Computed values

Calculations on the (100) face of Y$_6$Ag$_5$Tl (space group Cmmm) with r2SCAN yield a surface energy per unit area of 1.04 J/m2.
When Li2ZnSnS4 (phase not stated) is measured, the band gap is 2.87 eV. Calculations on Li$_2$ZnSnS$_4$ (space group I-4) with DD-r2SCANH with spin-orbit coupling yield a calculated bandgap of 4.03 eV.
With r2SCAN, we obtain for Mg$_2$InAsN$_4$ (space group Pmn2$_1$) a calculated bandgap of 2.13 eV.
Calculations on the (110) face of MoSi2-type Au$_2$Al with r2SCAN+rVV10 yield a surface energy per unit area of 1.06 J/m2.
Calculations on ZrSnO$_4$ (space group P2/c) with r2SCAN+rVV10, averaged at 300 K yield an avg. m$_h$* of 2.82 mₑ.
Calculations on the (011) face of K$_2$Si$_4$O$_9$ (space group P-1) with r2SCAN yield a VBM depth below vacuum of 4.62 eV.
With the study of doping limits (r2SCAN+rVV10, against HSE06's band edges), we obtain for CaTaO$_2$N (space group Pmc2$_1$) an n-type Fermi-level limit below E$_C$ of 0.73 eV and a p-type doping limit relative to the valence band maximum of 1.83 eV.
Calculations on CdPdAs$_4$O$_{12}$ (space group P-31m) with r2SCAN yield an atomic volume of 10.8 Å^3/atom.